DFT results

formula	symmetry	system	method	remark	result	experiment
AlCu	C2/m	neutral Cu-on-Al antisite defect, aluminum-rich, 36 atoms/cell	PBE+D3(BJ)	doubtful: it includes the strain energy of another functional's geometry	formation energy 0.2 eV	-
MgCuSn	F-43m	neutral Mg vacancy, 24-atom cell	r2SCAN meta-GGA	-	mean outward shift of the defect site's first shell of neighbours -0.007 Å; largest shift of a host atom 0.037 Å	-
ordered Si1.5Ge0.5C	C2221	(110) surface plane, d_slab = 4.6 Å	DFT-LDA	-	ionization energy 4.4 eV	-
ordered AlP0.2As0.8	R3m	-	r2SCAN meta-GGA	doubtful: it includes the strain energy of another functional's geometry	formation energy -0.6 eV per atom	-
Mo4S7Te	Pm	-	DFT-LDA	-	computed widest gap near the Fermi level 0.511 eV; computed gap between filled and empty levels 0.511 eV	-
Si2CGe	P3m1	(11-20) surface plane, d_slab = 5.2 Å	r2SCAN meta-GGA	-	surface energy 0.7 J/m²	-
Ti2Si3C5	R3m	neutral Ti monovacancy (site 1 of 2), pure-element reservoirs, 40-atom supercell	WC	doubtful: it includes the strain energy of another functional's geometry	formation energy 7.3 eV	-
SnPtS2Se2	-	free-standing 2D crystal	DFT (PBE)	-	electron affinity 4.7 eV	-
Zr3NbTi4Si8	Pmm2	-	AM05	doubtful: it includes the strain energy of another functional's geometry	formation energy -0.6 eV per atom	-
ordered Hf0.5Ti0.5Si2	C2/m	(001) surface plane, d_slab = 21.7 Å	DFT (PBE)	-	surface energy 1.5 J/m²	-
Fe3Sn	-	(0001) film, about 8 Å thick, with Ga for the outermost Sn	DFT (PBEsol)	-	density of states within about 0.2 eV of the Fermi level 0.829 states/eV per atom; spin polarisation near the Fermi level -46.86 %; largest spin moment on one atom 2.469 μB	-
Bi2FeAlO6	R3	Cd dopant on a Bi site (site 2 of 2), site fraction 1/6	PBE+U	doubtful	computed widest gap near the Fermi level 1.469 eV	-
KCrS2	R-3m	(11-20) surface plane, d_slab = 5.4 Å	r2SCAN meta-GGA	-	computed band gap 0.3 eV	-
Cs2SeBr6	Fm-3m	(111) surface, 18.5 Å film	DFT (PBEsol)	-	electron affinity 4.3 eV	-
Sc5MnAl2C2	I4/mmm	-	r2SCAN meta-GGA	doubtful: the cell and its end members may not have kept one structure	energy of mixing from Mn3AlC and Sc3AlC in the Pm-3m structure 29.52 meV/atom	-
SrCu2S2	I4/mmm	(100) surface plane, d_slab = 11.2 Å	DFT (PBEsol)	-	ionization energy 3.8 eV	-
Ca4SiGe	P4/mmm	(101) surface, 12.3 Å film	PBE0@PBE	-	computed smallest direct gap 1.917 eV	-
trigonal Se	P3221	substitutional Br, site fraction 1/27	PBE+D3(BJ)	-	computed gap between filled and empty levels 0.000 eV	-
Sc2Ge2S5	P-3m1	free-standing 2D crystal, 1L	HSE06 hybrid DFT	-	ionization energy 6.3 eV	-
Ba2ZrTiO6	P4mm	neutral Ba-on-Zr antisite defect, pure-element reservoirs, 40-atom supercell	MACE-MPA-0 (machine-learned potential)	-	formation energy 8.8 eV	-
Na2Zn2S3	P21/c	(010) surface plane, d_slab = 3.5 Å	DFT (PBE)	doubtful: it includes the strain energy of another functional's geometry	surface energy 0.3 J/m²	-
ordered PbSe0.8Te0.2	C2/m	(100) surface plane, d_slab = 6.3 Å	DFT (PBEsol)	-	mean distance to the nearest neighbour 2.846 Å; distance between the film's outermost nuclei 4.958 Å; shortest distance between two atoms 2.821 Å	-
Li9BiSb2	Immm	-	DFT (PBE)	-	formation energy -0.6 eV per atom	-
Ta3Hf4TiSi8	Pmm2	-	DFT (PBEsol)	doubtful: it includes the strain energy of another functional's geometry	formation energy -0.4 eV per atom	-
HfSiO4	F-43m	-	HSE06 hybrid DFT	-	computed band gap 6.3 eV	HfSiO4 (amorphous): band gap 6.0 eV
MgAl4	C2/m	-	DFT (PBEsol)	-	density of states within about 0.2 eV of the Fermi level 0.388 states/eV per atom	-
ordered Si0.5Ge0.5O2	I41md	(110) surface plane, d_slab = 8.6 Å	HSE06@PBE	-	computed smallest direct gap 4.957 eV	-
Ir2Co3	Immm	(001) surface plane, d_slab = 19.4 Å	BLYP	doubtful: it includes the strain energy of another functional's geometry	surface energy 2.2 J/m²	-
Ta2NbC3	P-3m1	-	SevenNet-0 (machine-learned potential)	-	shear modulus (Hill average) 130.4 GPa; Young's modulus (Hill average) 342.5 GPa; elastic constant C11 469.6 GPa; elastic constant C12 202.5 GPa; elastic constant C13 244.3 GPa; elastic constant C33 423.9 GPa	-
Cd5SSe4	R3m	-	Stillinger-Weber (force field)	-	bulk modulus 55 GPa	-
InAlO3	C2/m	-	PBE0@PBE	-	computed smallest direct gap 5.189 eV	-
Hf3ZrO8	P21	-	SevenNet-l3i5 (machine-learned potential)	-	transverse speed of sound in a polycrystal 3.271 km/s; elastic Debye temperature 477.8 K	-